Computed values

DFT-r2SCAN gives MgCuGa2 (space group P42/mnm) an E_form of 0.0 eV/atom. DFT-r2SCAN gives ThCuPSe (space group P3m1) an E_form of -1.2 eV/atom. r2SCAN+rVV10 gives CdSi7P2 (space group I-4m2) an E_form of -0.1 eV/atom. r2SCAN+rVV10 predicts that orthorhombic LiTiO(PO4) has an E_form of -2.9 eV/atom. DFT-r2SCAN predicts that KBaPb2Hf2TiTaS12 (space group Pm) has an E_form of -1.5 eV/atom. r2SCAN+rVV10 predicts that PtHgSb (space group F-43m) has an E_form of -0.2 eV/atom. r2SCAN+U gives FeF4 (space group C2/c) an E_form of -2.1 eV/atom. r2SCAN+rVV10 gives CaSnSe2 (space group R-3m) an E_form of -1.3 eV/atom.